Simulation summary

compound	system	method	remark	result
a-Si3N4 surface bearing 4.3 NH2 groups and 4.3 NH groups per nm²	reaction N-H* + Ru(tmm)(CO)3 → N-Ru(CO)3(tmm·H)* (Ru(tmm)(CO)3 = tricarbonyl(trimethylenemethane)ruthenium) at a full inhibitor layer of trichloro(propyl)silane (bound by Si(nPr)Cl3 + H* → SiC3H7Cl2* + HCl; 2.6 per nm²), lateral cell area 1.16 nm², under 10 Pa of gas	transition-state theory on r2SCAN+rVV10	not checked against measurements; a higher saddle may lie on the way; from a constrained structure, not a true saddle; its edge-sharing tetrahedra may be unusually reactive; one patch of a glass that a learned potential made; the slab has a lower form; with estimated vibrations	log10 of the forward prefactor in s⁻¹ at 250 °C, with the adsorbed state as the initial state 13.2; base-10 logarithm of the unimolecular rate constant from the adsorbed state in s⁻¹ at 250 °C -14.1
model SiOCH: methylated a-SiO2, 2.8 Si-CH3 nm⁻², 1.4 OH nm⁻²	reaction O-[C3H9Si]* + Ru(EtCp)(dmpd) → O-Ru(EtCp)* + [C3H9Si]dmpd (Ru(EtCp)(dmpd) = (2,4-dimethylpentadienyl)(ethylcyclopentadienyl)ruthenium) at a full inhibitor layer of (dimethylamino)trimethylsilane (bound by SiMe3(NMe2) + H* → SiC3H9* + C2H7N; 0.7 per nm²), lateral cell area 1.45 nm², under 10 Pa of gas	transition-state theory on r2SCAN+rVV10	not checked against measurements; one patch of a glass that a learned potential made; the slab may have a lower form; with estimated vibrations	log10 of the forward prefactor in s⁻¹ at 250 °C, with the adsorbed state as the initial state 13.7; base-10 logarithm of the unimolecular rate constant from the adsorbed state in s⁻¹ at 250 °C -17.0
bare ruthenium(0001)	reaction Hf(NMe2)4 → Hf(NMe2)3* + NMe2* (Hf(NMe2)4 = tetrakis(dimethylamido)hafnium) at a full inhibitor layer of pivalic acid (bound by tBuCOOH → C5H9O2* + ½ H2; 3.8 per nm²), lateral cell area 1.57 nm², under 10 Pa of gas	transition-state theory on r2SCAN+rVV10	not checked against measurements; from a constrained structure, not a true saddle; with estimated vibrations	log10 of the forward prefactor in s⁻¹ at 250 °C, with the adsorbed state as the initial state 8.6; base-10 logarithm of the unimolecular rate constant from the adsorbed state in s⁻¹ at 250 °C -42.4
bare Cu(111)	reaction HfCp(NMe2)3 → Hf(C5H5)(NMe2)2* + NMe2* (HfCp(NMe2)3 = (cyclopentadienyl)tris(dimethylamido)hafnium) at a full inhibitor layer of butylamine (bound by BuNH2 → C4H10N* + ½ H2; 6.1 per nm²), 1.48 nm² cell, gas at 10 Pa	transition-state theory on r2SCAN+rVV10	not checked against measurements; a surface atom is drawn up, over an unknown barrier; an inhibitor lifts off the surface, over an unknown barrier; from a constrained structure, not a true saddle; includes a rearrangement of the surface; with estimated vibrations	log10 of the forward prefactor in s⁻¹ at 250 °C, with the adsorbed state as the initial state 9.8; base-10 logarithm of the unimolecular rate constant from the adsorbed state in s⁻¹ at 250 °C -19.6
amorphous Al2O3 film surface with an areal OH density of 7.2/nm²	reaction O-H* + AlMe3 → O-AlMe2* + CH4 (AlMe3 = trimethylaluminium) at a full inhibitor layer of aniline (bound by aniline + OH* → C6H6N* + H2O; 4.5 per nm²), less one molecule per cell,, lateral cell area 1.11 nm², under 10 Pa of gas	transition-state theory on r2SCAN+rVV10	not checked against measurements; one patch of a glass that a learned potential made; the slab has a lower form; with estimated vibrations	log10 of the forward prefactor in s⁻¹ at 250 °C, with the adsorbed state as the initial state 9.1; base-10 logarithm of the unimolecular rate constant from the adsorbed state in s⁻¹ at 250 °C 0.2
bare TiN(100)	reaction [C5H9O2]* + Ru(tmm)(CO)3 → [C5H9O2]Ru(tmm)(CO)2* + CO (Ru(tmm)(CO)3 = tricarbonyl(trimethylenemethane)ruthenium) at a full inhibitor layer of pivalic acid (bound by tBuCOOH → C5H9O2* + ½ H2; 3.9 per nm²), less one molecule per cell,, 1.78 nm² cell, gas at 10 Pa	transition-state theory on r2SCAN+rVV10	not checked against measurements; from a constrained structure, not a true saddle; with estimated vibrations	log10 of the forward prefactor in s⁻¹ at 250 °C, with the adsorbed state as the initial state 11.3; base-10 logarithm of the unimolecular rate constant from the adsorbed state in s⁻¹ at 250 °C -42.4
amorphous HfO2 film surface with an areal OH density of 6.7/nm²	reaction O-H* + HfCl4 → O-HfCl3* + HCl at a full inhibitor layer of butylphosphonic acid (bound by BuPO3H2 + OH* → PC4H10O3* + H2O; 3.3 per nm²), lateral cell area 1.19 nm², under 10 Pa of gas	transition-state theory on r2SCAN+rVV10	not checked against measurements; one patch of a glass that a learned potential made; the top may be a constrained point on the way into the layer; with estimated vibrations	log10 of the forward prefactor in s⁻¹ at 250 °C, with the adsorbed state as the initial state 12.4; base-10 logarithm of the unimolecular rate constant from the adsorbed state in s⁻¹ at 250 °C 3.6
bare molybdenum(110)	reaction [C6H12BO2]* + MoCl5 → Cl* + [C6H12BO2]MoCl4* at a full inhibitor layer of pinacolborane (bound by HBpin → BC6H12O2* + ½ H2; 2.6 per nm²), lateral cell area 1.54 nm², under 10 Pa of gas	transition-state theory on r2SCAN+rVV10	not checked against measurements; each molecule is taken to wait as the bound ion; from a constrained structure, not a true saddle; the adsorbed precursor is ionized, so this holds only at about one per cell; with estimated vibrations	log10 of the forward prefactor in s⁻¹ at 400 °C, with the adsorbed state as the initial state 12.0; base-10 logarithm of the unimolecular rate constant from the adsorbed state in s⁻¹ at 400 °C -14.5